α-cristobalite SiO2(101) with 4.9 single silanols per nm², C atom (in C12H15HfO; bonded to H, 2 C and Hf; one of 8 alike) of the adsorbed product of the step O-Hf(MeCp)2(OMe)* + H2O → O-Hf(MeCp)2(OH)* + MeOH (earlier: Hf(MeCp)2Me(OMe) binds at O-H and loses Me as CH4), coverage 0.61 per nm² | r2SCAN+rVV10 (remark: the product may have lower forms) | bond length d(C-H) 1.08 Å | shortest C–C bond length 1.41 Å | maximum C–C bond length 1.42 Å | bond length d(C-Hf) 2.51 Å | height above the topmost non-hydrogen atom of the adsorbate-free surface 3.6 Å